Computed values

Within MS2, Na3LiH4 (space group Pm-3m) (remark: doubtful: the cell and its end members may not have kept one structure) is found to have a mixing energy relative to LiH and NaH in the Fm-3m structure of 43.12 meV/atom.